First-principles data

Q: What does GGA-PBEsol give for Al on the Ge site (Al<sub>Ge</sub>) (site 6 of 8) in SiGe<sub>2</sub>N<sub>4</sub> in P1 (1 in 8) (remark: doubtful: the moment doesn't fit the electron count, so bands are partly filled on this k-mesh)?
A: The total spin magnetic moment of the cell is 0.500 Bohr magnetons and the maximum site-projected spin moment is 0.058 Bohr magnetons.

Task: estimate the GGA-PBE result for W on the vanadium site (W<sub>V</sub>) in SbVSe<sub>4</sub> in P-6m2 (under +2% of biaxial strain in the (0001) plane (on the ordered crystal's own axes), 1 in 4) (remark: doubtful).
Answer: total spin magnetic moment of the cell 2.537 Bohr magnetons